formula, symmetry, case, method, work function [eV]
(110)-oriented MoO₄Ta surface, I4₁md, film thickness 7.3 Å, r2SCAN+D3(BJ)-ATM, 5.1